Relaxed structures from a DFT study of interstitial Zr at the Frank partial of vacancy type in Si (Fd-3m)

They can include metastable forms and reference structures, such as a clean host or a free molecule. Learned potentials proposed many of the starting structures, and made any amorphous part.

The defect in the dipole's cell (Si616Zr, charge +1, net moment 1 μB), relaxed in r2SCAN:
617
Lattice="21.269 -20.057 -2.2998 19.0102 20.057 1.6686 0 0 15.3992" pbc="T T T"
Si 34.023 -6.032 -0.567
Si 34.016 -3.623 -0.576
Si 36.274 -2.782 -0.588
Si 36.439 -0.393 -0.577
Si 31.856 -7.068 -0.548
Si 29.454 -3.348 -0.547
Si 23.023 -11.05 -0.359
Si 29.721 -10.613 -0.446
Si 25.247 -10.203 -0.393
Si 25.255 -7.86 -0.4
Si 20.744 -7.289 -0.36
Si 27.437 -6.913 -0.443
Si 20.729 -4.983 -0.364
Si 27.438 -4.578 -0.423
Si 22.931 -4.221 -0.38
Si 18.592 -1.13 -0.382
Si 18.474 -17.264 -0.298
Si 20.738 -16.518 -0.319
Si 20.756 -14.171 -0.321
Si 23.007 -13.395 -0.349
Si 16.24 -13.261 -0.277
Si 16.227 -10.909 -0.277
Si 18.506 -10.314 -0.319
Si 18.507 -8 -0.333
Si 14.022 -6.861 -0.283
Si 14.034 -4.53 -0.326
Si 16.341 -4.161 -0.347
Si 22.749 -1.939 -0.33
Si 24.865 -1.134 -0.299
Si 11.766 -9.682 -0.172
Zr 29.195 -0.678 -0.162
Si 24.912 1.131 -0.218
Si 11.731 -7.3 -0.148
Si 7.356 -6.042 -0.07
Si 27.21 1.38 -0.131
Si 7.389 -3.627 -0.031
Si 9.659 -2.878 -0.039
Si 0.583 0.395 0.044
Si 2.827 -0.38 0.059
Si 7.314 0.439 0.14
Si 9.548 -0.346 0.246
Si 31.087 0.826 0.88
Si 32.868 -2.851 1.348
Si 13.174 -1.358 1.272
Si 33.078 -0.384 1.297
Si 30.729 -6.382 1.401
Si 30.706 -3.968 1.356
Si 15.451 -1.133 1.421
Si 39.752 -0.378 1.352
Si 37.529 0.409 1.355
Si 30.729 3.174 1.424
Si 33.001 3.785 1.413
Si 32.982 6.176 1.442
Si 26.38 -13.27 1.545
Si 26.4 -10.899 1.529
Si 28.584 -9.911 1.49
Si 28.611 -7.532 1.479
Si 24.114 -7.166 1.534
Si 24.097 -4.84 1.545
Si 26.292 -3.941 1.519
Si 19.611 -1.916 1.546
Si 15.434 1.131 1.519
Si 28.553 7.432 1.542
Si 21.879 -17.286 1.605
Si 24.134 -16.492 1.587
Si 17.34 -14.103 1.642
Si 24.152 -14.132 1.574
Si 19.615 -13.414 1.609
Si 19.63 -11.077 1.603
Si 21.882 -10.322 1.571
Si 21.889 -7.991 1.563
Si 15.11 -7.729 1.636
Si 17.401 -7.231 1.595
Si 17.417 -4.934 1.578
Si 19.636 -4.221 1.564
Si 12.961 -3.643 1.597
Si 26.074 -1.644 1.608
Si 21.756 -1.15 1.593
Si 21.745 1.152 1.631
Si 17.541 1.956 1.584
Si 23.968 4.187 1.632
Si 26.274 4.563 1.612
Si 26.281 6.909 1.604
Si 21.792 8.043 1.647
Si 28.519 9.801 1.553
Si 24.083 10.987 1.622
Si 24.094 13.348 1.635
Si 12.845 -10.61 1.735
Si 15.121 -10.07 1.656
Si 23.904 1.91 1.696
Si 17.364 4.234 1.669
Si 12.78 4.42 1.736
Si 19.565 5.011 1.654
Si 19.553 7.318 1.67
Si 14.995 7.812 1.713
Si 15.024 10.172 1.721
Si 21.803 10.362 1.652
Si 17.251 11.048 1.691
Si 17.277 13.401 1.696
Si 19.533 14.19 1.674
Si 19.561 16.54 1.687
Si 21.835 17.293 1.675
Si 8.409 -6.974 1.845
Si 10.655 -6.352 1.801
Si 10.658 -3.937 1.845
Si 12.809 6.796 1.754
Si 10.57 10.586 1.774
Si 3.975 -3.548 1.925
Si 6.245 -2.798 1.912
Si 10.698 3.143 1.934
Si 6.238 3.655 1.943
Si 6.249 6.046 1.915
Si 8.428 7.043 1.88
Si 6.198 -0.387 2.042
Si 27.683 0.08 1.965
Si 3.962 0.406 1.998
Si 4.003 2.798 1.958
Si 10.563 0.681 2.227
Si 29.764 -0.774 2.813
Si 12.604 -0.112 3.14
Si 34.154 0.435 3.243
Si 31.872 -7.093 3.314
Si 34.033 -6.047 3.277
Si 34.037 -3.644 3.258
Si 29.554 -3.204 3.266
Si 36.279 -2.785 3.256
Si 36.367 -0.39 3.25
Si 34.07 2.855 3.325
Si 36.336 3.59 3.3
Si 29.723 -10.619 3.409
Si 27.467 -6.842 3.413
Si 27.487 -4.475 3.429
Si 16.448 -1.896 3.362
Si 14.223 1.587 3.436
Si 29.652 4.049 3.399
Si 29.64 6.456 3.427
Si 31.89 7.064 3.384
Si 20.727 -16.521 3.531
Si 20.752 -14.172 3.53
Si 23.006 -13.39 3.502
Si 23.029 -11.04 3.492
Si 18.485 -10.337 3.532
Si 25.257 -10.18 3.458
Si 18.494 -8.019 3.517
Si 25.278 -7.826 3.454
Si 20.732 -7.301 3.491
Si 20.716 -4.994 3.489
Si 14.031 -4.535 3.522
Si 16.337 -4.164 3.5
Si 22.917 -4.229 3.476
Si 22.772 -1.946 3.509
Si 18.588 -1.131 3.453
Si 18.561 1.169 3.499
Si 20.709 1.939 3.543
Si 27.352 3.681 3.538
Si 25.184 7.773 3.535
Si 25.176 10.122 3.536
Si 27.442 10.702 3.491
Si 18.455 -17.27 3.552
Si 16.196 -13.309 3.573
Si 16.202 -10.947 3.572
Si 14.017 -6.867 3.565
Si 24.892 -1.13 3.558
Si 24.881 1.137 3.647
Si 13.982 3.87 3.634
Si 20.663 4.245 3.569
Si 16.168 4.827 3.604
Si 22.882 4.961 3.558
Si 16.164 7.154 3.628
Si 22.896 7.261 3.564
Si 18.389 8.001 3.6
Si 18.404 10.334 3.609
Si 20.658 11.103 3.583
Si 13.904 13.27 3.648
Si 20.681 13.442 3.593
Si 16.133 14.138 3.628
Si 22.957 14.146 3.569
Si 16.153 16.502 3.63
Si 18.415 17.302 3.619
Si 11.762 -9.694 3.676
Si 11.727 -7.309 3.7
Si 11.674 7.485 3.692
Si 11.709 9.873 3.691
Si 13.882 10.89 3.652
Si 7.354 -6.039 3.783
Si 7.388 -3.625 3.821
Si 9.658 -2.877 3.811
Si 27.167 1.377 3.835
Si 9.569 6.315 3.804
Si 2.837 -0.382 3.922
Si 0.599 0.395 3.916
Si 7.373 2.871 3.872
Si 9.555 3.887 3.854
Si 7.312 0.439 3.993
Si 9.548 -0.345 4.098
Si 30.763 0.352 4.849
Si 13.177 -1.359 5.12
Si 32.987 -0.43 5.096
Si 30.726 -6.35 5.228
Si 30.733 -3.918 5.181
Si 32.908 -2.871 5.186
Si 39.713 -0.378 5.196
Si 37.47 0.402 5.194
Si 30.641 2.91 5.242
Si 28.584 -9.9 5.337
Si 28.616 -7.513 5.326
Si 15.455 -1.133 5.267
Si 32.905 3.673 5.255
Si 32.931 6.094 5.289
Si 24.128 -16.493 5.436
Si 24.15 -14.131 5.423
Si 26.379 -13.267 5.394
Si 26.402 -10.893 5.377
Si 21.878 -10.321 5.419
Si 21.89 -7.99 5.412
Si 17.391 -7.24 5.443
Si 24.117 -7.154 5.383
Si 17.406 -4.943 5.426
Si 24.106 -4.828 5.391
Si 19.622 -4.228 5.413
Si 26.296 -3.892 5.366
Si 12.962 -3.644 5.445
Si 19.599 -1.922 5.379
Si 21.743 -1.154 5.421
Si 15.436 1.131 5.358
Si 17.542 1.956 5.417
Si 28.56 7.377 5.373
Si 28.524 9.764 5.393
Si 21.87 -17.287 5.453
Si 17.324 -14.117 5.49
Si 19.602 -13.421 5.457
Si 19.624 -11.083 5.451
Si 15.108 -10.087 5.504
Si 15.102 -7.742 5.483
Si 26.067 -1.601 5.502
Si 21.705 1.146 5.475
Si 23.851 1.908 5.545
Si 17.365 4.234 5.516
Si 23.959 4.182 5.479
Si 26.263 4.564 5.467
Si 19.566 5.011 5.499
Si 26.275 6.904 5.451
Si 19.552 7.317 5.518
Si 21.791 8.042 5.494
Si 21.802 10.361 5.501
Si 17.253 11.045 5.542
Si 24.081 10.985 5.468
Si 24.092 13.347 5.484
Si 17.28 13.398 5.548
Si 19.535 14.188 5.526
Si 19.562 16.538 5.54
Si 21.836 17.292 5.528
Si 12.835 -10.633 5.58
Si 10.656 -6.355 5.649
Si 12.783 4.416 5.585
Si 12.812 6.791 5.602
Si 14.997 7.811 5.563
Si 15.026 10.171 5.57
Si 10.577 10.568 5.632
Si 8.412 -6.984 5.689
Si 10.659 -3.939 5.693
Si 8.429 7.039 5.733
Si 3.973 -3.551 5.778
Si 6.243 -2.797 5.764
Si 27.695 0.091 5.806
Si 4.004 2.797 5.812
Si 10.701 3.141 5.783
Si 6.24 3.653 5.796
Si 6.25 6.044 5.768
Si 6.2 -0.387 5.898
Si 3.964 0.406 5.859
Si 10.57 0.68 6.077
Si 29.728 -0.69 6.745
Si 12.614 -0.11 6.989
Si 31.874 -7.093 7.139
Si 34.034 -6.05 7.129
Si 34.039 -3.651 7.119
Si 29.585 -3.171 7.09
Si 36.272 -2.785 7.108
Si 36.299 -0.389 7.097
Si 34.056 0.411 7.078
Si 36.305 3.576 7.147
Si 16.45 -1.898 7.209
Si 34.033 2.829 7.17
Si 29.63 3.964 7.222
Si 31.87 7.034 7.225
Si 23.005 -13.387 7.348
Si 23.031 -11.036 7.338
Si 29.724 -10.619 7.251
Si 25.261 -10.171 7.305
Si 25.287 -7.813 7.299
Si 20.726 -7.306 7.338
Si 27.478 -6.816 7.259
Si 20.707 -5 7.334
Si 27.499 -4.437 7.267
Si 16.334 -4.165 7.35
Si 22.904 -4.232 7.317
Si 18.592 -1.132 7.298
Si 18.533 1.167 7.345
Si 14.238 1.587 7.286
Si 29.63 6.396 7.265
Si 27.446 10.686 7.33
Si 18.44 -17.269 7.398
Si 20.718 -16.522 7.378
Si 20.749 -14.172 7.375
Si 16.189 -13.315 7.421
Si 16.197 -10.952 7.42
Si 18.48 -10.341 7.379
Si 18.488 -8.023 7.365
Si 14.015 -6.869 7.412
Si 14.029 -4.537 7.371
Si 22.709 -1.954 7.356
Si 24.808 -1.132 7.389
Si 20.672 1.939 7.385
Si 27.322 3.673 7.398
Si 20.658 4.245 7.418
Si 22.878 4.963 7.406
Si 22.894 7.262 7.412
Si 25.181 7.78 7.379
Si 25.175 10.125 7.382
Si 20.657 11.1 7.434
Si 20.68 13.44 7.446
Si 22.956 14.143 7.42
Si 11.761 -9.698 7.52
Si 11.726 -7.312 7.547
Si 24.803 1.134 7.496
Si 13.985 3.869 7.484
Si 16.171 4.826 7.455
Si 16.165 7.154 7.479
Si 11.68 7.473 7.543
Si 18.391 7.999 7.451
Si 11.719 9.856 7.542
Si 18.404 10.332 7.462
Si 13.885 10.887 7.503
Si 13.908 13.267 7.499
Si 16.134 14.139 7.478
Si 16.151 16.503 7.481
Si 18.41 17.301 7.469
Si 7.356 -6.042 7.627
Si 27.073 1.378 7.629
Si 7.39 -3.628 7.668
Si 9.66 -2.879 7.66
Si 7.376 2.869 7.722
Si 9.559 3.883 7.704
Si 9.572 6.309 7.654
Si 2.815 -0.382 7.771
Si 0.565 0.393 7.764
Si 7.321 0.437 7.843
Si 9.555 -0.347 7.947
Si 30.702 0.345 8.801
Si 30.747 -3.966 8.999
Si 32.897 -2.875 9.047
Si 13.184 -1.358 8.97
Si 32.933 -0.43 8.988
Si 39.674 -0.376 9.049
Si 37.412 0.401 9.049
Si 30.737 -6.38 9.059
Si 15.463 -1.133 9.118
Si 30.615 2.901 9.125
Si 32.883 3.669 9.104
Si 32.921 6.089 9.135
Si 26.379 -13.268 9.24
Si 26.402 -10.895 9.223
Si 28.584 -9.906 9.179
Si 28.616 -7.523 9.166
Si 24.114 -7.155 9.227
Si 24.095 -4.829 9.229
Si 26.277 -3.887 9.199
Si 19.585 -1.922 9.238
Si 15.443 1.131 9.217
Si 28.562 7.364 9.21
Si 28.525 9.754 9.235
Si 21.872 -17.286 9.295
Si 24.13 -16.492 9.281
Si 17.331 -14.105 9.338
Si 24.15 -14.131 9.269
Si 19.608 -13.416 9.304
Si 19.628 -11.078 9.298
Si 21.88 -10.32 9.266
Si 21.889 -7.989 9.257
Si 15.104 -7.736 9.331
Si 17.393 -7.236 9.292
Si 17.408 -4.94 9.275
Si 19.624 -4.227 9.262
Si 12.964 -3.643 9.295
Si 25.968 -1.605 9.328
Si 21.723 -1.152 9.281
Si 21.648 1.148 9.323
Si 17.551 1.954 9.281
Si 23.949 4.191 9.334
Si 26.253 4.592 9.31
Si 26.269 6.922 9.299
Si 21.793 8.04 9.345
Si 24.083 10.983 9.318
Si 24.094 13.345 9.334
Si 12.838 -10.622 9.428
Si 15.114 -10.078 9.352
Si 23.776 1.923 9.376
Si 17.366 4.232 9.368
Si 12.785 4.414 9.437
Si 19.567 5.008 9.352
Si 19.554 7.315 9.369
Si 14.997 7.813 9.415
Si 15.024 10.175 9.426
Si 21.803 10.359 9.351
Si 17.252 11.048 9.394
Si 17.274 13.401 9.402
Si 19.531 14.189 9.378
Si 19.554 16.54 9.394
Si 21.83 17.292 9.38
Si 8.413 -6.98 9.534
Si 10.657 -6.354 9.497
Si 10.661 -3.938 9.543
Si 12.814 6.789 9.456
Si 10.578 10.567 9.466
Si 3.974 -3.551 9.625
Si 6.245 -2.8 9.611
Si 27.564 0.097 9.581
Si 10.704 3.139 9.634
Si 6.24 3.653 9.642
Si 6.25 6.044 9.614
Si 8.429 7.038 9.578
Si 6.201 -0.389 9.741
Si 3.966 0.405 9.697
Si 4.004 2.797 9.658
Si 10.572 0.678 9.927
Si 29.506 -0.916 10.439
Si 12.615 -0.113 10.84
Si 29.531 -3.315 10.888
Si 31.861 -7.08 11.002
Si 34.016 -6.029 10.995
Si 34 -3.618 11.007
Si 36.246 -2.775 10.972
Si 36.249 -0.377 10.977
Si 33.987 0.449 10.977
Si 34.03 2.868 11.023
Si 36.31 3.587 10.998
Si 29.722 -10.618 11.1
Si 25.272 -7.834 11.144
Si 27.46 -6.863 11.101
Si 27.455 -4.506 11.093
Si 16.451 -1.894 11.066
Si 14.236 1.585 11.139
Si 29.637 3.988 11.095
Si 29.635 6.415 11.118
Si 31.88 7.05 11.074
Si 18.458 -17.263 11.242
Si 20.729 -16.518 11.224
Si 20.753 -14.169 11.223
Si 23.007 -13.39 11.197
Si 23.028 -11.041 11.186
Si 18.504 -10.314 11.229
Si 25.255 -10.185 11.153
Si 18.502 -8.003 11.214
Si 20.737 -7.295 11.187
Si 20.715 -4.993 11.184
Si 14.034 -4.532 11.221
Si 16.34 -4.162 11.201
Si 22.912 -4.231 11.167
Si 22.694 -1.958 11.216
Si 18.591 -1.13 11.161
Si 18.547 1.169 11.215
Si 27.319 3.734 11.244
Si 25.182 7.781 11.237
Si 25.176 10.126 11.236
Si 27.446 10.693 11.17
Si 16.241 -13.254 11.274
Si 16.228 -10.907 11.271
Si 14.02 -6.864 11.262
Si 24.787 -1.131 11.253
Si 24.718 1.139 11.316
Si 20.69 1.939 11.267
Si 13.985 3.868 11.337
Si 20.659 4.245 11.274
Si 16.171 4.825 11.306
Si 22.877 4.964 11.264
Si 16.165 7.152 11.33
Si 22.895 7.264 11.267
Si 18.392 7.998 11.302
Si 18.405 10.331 11.311
Si 20.659 11.1 11.283
Si 20.681 13.439 11.294
Si 16.125 14.146 11.332
Si 22.957 14.143 11.268
Si 16.134 16.511 11.342
Si 18.397 17.303 11.324
Si 11.766 -9.687 11.37
Si 11.73 -7.304 11.397
Si 26.962 1.467 11.362
Si 11.677 7.482 11.391
Si 11.712 9.869 11.39
Si 13.879 10.896 11.359
Si 13.896 13.28 11.363
Si 7.357 -6.043 11.477
Si 7.391 -3.628 11.517
Si 9.66 -2.879 11.51
Si 9.571 6.311 11.502
Si 2.825 -0.383 11.607
Si 0.58 0.395 11.591
Si 7.375 2.87 11.569
Si 9.558 3.884 11.552
Si 7.317 0.437 11.689
Si 9.552 -0.347 11.796
Si 29.71 -0.601 12.731
Si 13.181 -1.359 12.823
Si 30.714 -6.351 12.919
Si 30.658 -3.921 12.907
Si 32.824 -2.813 12.935
Si 39.716 -0.376 12.874
Si 37.476 0.409 12.867
Si 28.583 -9.91 13.029
Si 28.611 -7.53 13.018
Si 15.459 -1.134 12.973
Si 32.978 -0.331 12.998
Si 32.994 3.806 12.976
Si 32.987 6.187 12.991
Si 21.874 -17.286 13.146
Si 24.131 -16.493 13.132
Si 24.15 -14.132 13.119
Si 26.378 -13.27 13.09
Si 19.637 -11.069 13.149
Si 26.399 -10.899 13.073
Si 21.887 -10.316 13.118
Si 21.893 -7.985 13.108
Si 17.405 -7.225 13.143
Si 24.118 -7.158 13.078
Si 17.418 -4.93 13.127
Si 24.109 -4.83 13.081
Si 19.635 -4.219 13.115
Si 26.306 -3.916 13.056
Si 12.964 -3.644 13.146
Si 19.595 -1.914 13.099
Si 21.736 -1.148 13.148
Si 15.438 1.13 13.071
Si 17.545 1.954 13.138
Si 30.72 3.229 13.09
Si 28.559 7.404 13.052
Si 28.524 9.782 13.079
Si 17.353 -14.087 13.189
Si 19.625 -13.406 13.157
Si 15.131 -10.055 13.204
Si 15.115 -7.717 13.184
Si 26.01 -1.625 13.159
Si 27.544 0.171 13.217
Si 21.703 1.153 13.204
Si 17.366 4.233 13.22
Si 23.958 4.193 13.19
Si 26.26 4.592 13.179
Si 19.566 5.009 13.205
Si 26.276 6.927 13.161
Si 19.554 7.316 13.221
Si 21.793 8.042 13.198
Si 21.803 10.361 13.202
Si 17.251 11.047 13.242
Si 24.084 10.985 13.17
Si 24.094 13.347 13.184
Si 17.275 13.4 13.248
Si 19.532 14.189 13.225
Si 19.557 16.539 13.238
Si 21.833 17.291 13.225
Si 12.856 -10.588 13.283
Si 10.658 -6.353 13.348
Si 23.848 1.921 13.274
Si 12.782 4.418 13.286
Si 12.81 6.794 13.304
Si 14.996 7.812 13.264
Si 15.023 10.173 13.274
Si 10.572 10.577 13.319
Si 8.413 -6.978 13.387
Si 10.661 -3.938 13.393
Si 8.428 7.039 13.426
Si 3.975 -3.55 13.473
Si 6.245 -2.799 13.46
Si 3.963 0.406 13.543
Si 4.003 2.797 13.505
Si 10.7 3.142 13.484
Si 6.239 3.653 13.49
Si 6.249 6.044 13.462
Si 6.199 -0.388 13.589
Si 10.566 0.68 13.776
Si 31.084 0.969 13.767
Si 12.607 -0.111 14.69
Si 34.259 0.443 14.828
Si 16.451 -1.894 14.92
Si 34.097 2.877 14.876
Si 36.355 3.605 14.851
Si 31.903 7.096 14.932
Si 14.228 1.587 14.989
Si 29.656 4.203 14.979
Si 29.63 6.561 14.995
Si 27.446 10.695 15.027
Si 18.551 1.169 15.066
Si 20.694 1.94 15.119
Si 27.381 3.707 15.081
Si 20.661 4.246 15.125
Si 22.879 4.966 15.115
Si 22.896 7.265 15.118
Si 25.183 7.784 15.091
Si 25.176 10.129 15.089
Si 20.658 11.102 15.133
Si 20.681 13.441 15.143
Si 22.958 14.144 15.118
Si 13.982 3.87 15.186
Si 16.169 4.826 15.155
Si 16.164 7.153 15.179
Si 11.674 7.486 15.242
Si 18.39 8 15.151
Si 11.708 9.874 15.241
Si 18.405 10.333 15.16
Si 13.879 10.894 15.205
Si 13.899 13.275 15.206
Si 16.128 14.143 15.177
Si 16.144 16.508 15.181
Si 18.407 17.303 15.167
Si 7.373 2.872 15.419
Si 9.555 3.887 15.402
Si 9.568 6.315 15.352
